Simulation summary

Task: estimate the r²SCAN+D4 result for CdZn₂TeO₆ in No. 146.
Answer: lowest optical phonon at the zone centre (negative if imaginary) 95.84 cm⁻¹, mean electronic relative permittivity 4.236 and long-wavelength refractive index (mean over directions) 2.058

Q: What does PET-OMAD-S (machine-learned potential) give for In₄N₂PAs in No. 82?
A: The lowest optical phonon at the zone centre (negative if imaginary) is 72.82 cm⁻¹.

Task: estimate the HSE06+D3 result for AlInCl₆ in No. 5 (biaxial ε_∥ = -0.5%, (001) plane).
Answer: lowest optical phonon at the zone centre (negative if imaginary) 84.26 cm⁻¹

Q: What does PET-OMat-S (machine-learned potential) give for Cu2NiSiS3Te in Cm?
A: The lowest optical phonon at the zone centre (negative if imaginary) is 60.84 cm⁻¹.

Q: What does GGA-PBEsol give for Ra₂AsI in No. 166 (-3% uniaxial deformation along [112̄0])?
A: The lowest optical phonon at the zone centre (negative if imaginary) is 49.90 cm⁻¹.

Task: estimate the GGA-PBEsol result for Cd₅SSeTe₃ in No. 160 (+0.8% uniaxial deformation along [0001]).
Answer: lowest optical phonon at the zone centre (negative if imaginary) 20.89 cm⁻¹

Task: estimate the HSE result for MoTiZr in No. 156.
Answer: lowest optical phonon at the zone centre (negative if imaginary) 162.6 cm⁻¹

Task: estimate the SevenNet-0 (machine-learned potential) result for CrB-type niobium monoboride (biaxial ε_∥ = +0.8%, (001) plane).
Answer: lowest optical phonon at the zone centre (negative if imaginary) 122.2 cm⁻¹